Within DFT (r2SCAN), the Mn4FeGa (100) surface (space group Cmmm) (slab: large) is found to have a C adsorption energy (r2SCAN) of 1.05 eV, an O adsorption energy (r2SCAN) of -1.64 eV and a carbon adsorption energy minus oxygen adsorption energy with the r2SCAN meta-GGA functional of 2.69 eV.
Within DFT (r2SCAN), the Co4Ga3Sn (0001) surface (space group R-3m) (slab: large) is found to have a C adsorption energy (r2SCAN) of 2.296 eV.
The (10-11) surface of Mo3S4 (space group R-3) (slab: large) was studied in DFT (r2SCAN), where its C adsorption energy (r2SCAN) equals 3.93 eV, its O adsorption energy (r2SCAN) equals 0.35 eV and its carbon adsorption energy minus oxygen adsorption energy with the r2SCAN meta-GGA functional equals 3.579 eV.
the BaPd3Sn2 (11-21) surface (space group P6mm) (slab: large) was studied in DFT (r2SCAN), where its C adsorption energy (r2SCAN) equals 3.31 eV, its O adsorption energy (r2SCAN) equals -0.37 eV and its carbon adsorption energy minus oxygen adsorption energy with the r2SCAN meta-GGA functional equals 3.675 eV.
Within DFT (r2SCAN), the MnCoAl2 (102) surface (space group P4/mmm) is found to have a C adsorption energy (r2SCAN) of 2.518 eV, a r2SCAN-calculated adsorption energy E_ads for CH3 of 0.36 eV and a difference in adsorption energy (C minus CH3) at the r2SCAN level of 2.16 eV.
the Co2ZrSn (102) surface (space group P4/mmm) (slab: large) was studied in DFT (r2SCAN), where its C adsorption energy (r2SCAN) equals 1.838 eV, its r2SCAN-calculated adsorption energy E_ads for CH3 equals -0.50 eV and its difference in adsorption energy (C minus CH3) at the r2SCAN level equals 2.34 eV.
The (111) surface of L12 Pt3Sn (space group Pm-3m) was studied in DFT (r2SCAN), where its C adsorption energy (r2SCAN) equals 2.512 eV, its r2SCAN-calculated adsorption energy E_ads for CH3 equals 0.40 eV and its difference in adsorption energy (C minus CH3) at the r2SCAN level equals 2.12 eV.
Within DFT (r2SCAN), NiPd3S4 (space group P42/m) is found to have a C adsorption energy (r2SCAN) of 3.243 eV and a difference in adsorption energy (C minus CH3) at the r2SCAN level of 2.78 eV.
the HfTaC2 (10-14) surface (space group R-3m) (slab: large) was studied in DFT (r2SCAN), where its C adsorption energy (r2SCAN) equals 3.22 eV, its F adsorption energy (r2SCAN) equals -1.47 eV and its carbon adsorption energy minus fluorine adsorption energy with the r2SCAN meta-GGA functional equals 4.68 eV.